[PBEsol] Cd4Te3Se (P-43m): lattice constant a = 6.393 Å, density = 5.793 g/cm³, mean distance to the nearest neighbour = 2.720 Å, mean distance from Se to its 4 nearest neighbours = 2.672 Å
[PBE] BInP2 (P-4m2), Zn_In, substituted fraction x = 1/8: lattice constant a = 3.551 Å, lattice constant c = 5.600 Å, mean distance from the doped site to its 4 nearest neighbours = 2.367 Å, change in volume per atom = -2.176 %
[PBE+D3(BJ)] CuSe (P4/nmm): lattice constant a = 3.717 Å, lattice constant c = 5.237 Å
[PBEsol] Nb2TaC3 (P-3m1): lattice constant a = 3.143 Å, lattice constant c = 7.707 Å, density = 10.14 g/cm³, mean distance to the nearest neighbour = 2.218 Å, shortest distance between two atoms = 2.216 Å
[r2SCAN] In2ScN3 (Cmc2_1): lattice constant a = 10.63 Å, lattice constant b = 6.130 Å, lattice constant c = 5.614 Å, density = 5.751 g/cm³, mean distance to the nearest neighbour = 2.123 Å, shortest distance between two atoms = 2.102 Å
[PBE] TaSi3C4 (P3m1), vanadium-for-Ta substitution, substituted fraction x = 1/4: lattice constant a = 3.141 Å, lattice constant c = 10.61 Å, mean distance from the doped site to its 4 nearest neighbours = 1.992 Å, change in volume per atom = -1.441 %
[r²SCAN+D3(BJ)] NbMo3S8 (P-6m2), P_S (site 4 of 4), 12.5% P-doped: lattice constant a = 3.224 Å, lattice constant c = 24.25 Å, mean distance from the doped site to its 3 nearest neighbours = 2.400 Å, change in volume per atom = -0.322 %
[PBEsol] TaZrTi2Si4 (Pm): lattice constant a = 5.060 Å, lattice constant b = 3.687 Å, lattice constant c = 6.548 Å, density = 6.528 g/cm³, mean distance to the nearest neighbour = 2.500 Å, mean distance from Ta to its 7 nearest neighbours = 2.688 Å
[PBE] SiGe (Cm), Sb_Ge (site 2 of 7), substituted fraction x = 1/21: lattice constant a = 6.915 Å, lattice constant b = 3.979 Å, lattice constant c = 22.88 Å, mean distance from the doped site to its 4 nearest neighbours = 2.626 Å, change in volume per atom = 1.222 %
[PBE] W2MoSi6 (Fmmm), Nb substituting for W, 1 in 6: lattice constant a = 4.568 Å, lattice constant b = 7.910 Å, lattice constant c = 13.71 Å, mean distance from the doped site to its 10 nearest neighbours = 2.646 Å, change in volume per atom = 0.839 %
[r2SCAN] TiZrC2 (R-3m), W_Ti, 25% W-doped: lattice constant a = 3.200 Å, lattice constant c = 15.67 Å, mean distance from the doped site to its 6 nearest neighbours = 2.196 Å, change in volume per atom = -0.597 %
[r2SCAN] NbGa2SbO8 (Cm), Sn_Ga (site 2 of 2), substituted fraction x = 1/8: lattice constant a = 12.52 Å, lattice constant b = 3.840 Å, lattice constant c = 6.658 Å, mean distance from the doped site to its 6 nearest neighbours = 2.055 Å, change in volume per atom = 2.368 %
[PBE] β-Zr: lattice constant a = 3.574 Å, density = 6.636 g/cm³, mean distance to the nearest neighbour = 3.095 Å, mean distance from Zr to its 8 nearest neighbours = 3.095 Å; vs experimental value: a = 3.61 Å (β, bcc, above 840 C), density = 6.44 g/cm³ (β, bcc, high-temperature phase)
[PBE] Sn3Si4Ge7 (R3m), C_Ge (site 2 of 7), 14.3% C-doped: lattice constant a = 4.024 Å, lattice constant c = 69.55 Å, mean distance from the doped site to its 4 nearest neighbours = 2.282 Å, change in volume per atom = -7.952 %
[rVV10] CdCl2-type CoCl2 (R-3m): lattice constant a = 3.562 Å, lattice constant c = 17.05 Å, density = 3.453 g/cm³, mean distance to the nearest neighbour = 2.455 Å, mean spacing of the layers = 5.683 Å; vs experimental value: a = 3.544 Å (CdCl2 type), density = 3.36 g/cm³ (hexagonal, 298 K)
[PBEsol] BiCuOTe (P4/nmm), Zn_Cu, substituted fraction x = 1/8: lattice constant a = 4.010 Å, lattice constant c = 9.598 Å, mean distance from the doped site to its 8 nearest neighbours = 2.788 Å, change in volume per atom = 1.335 %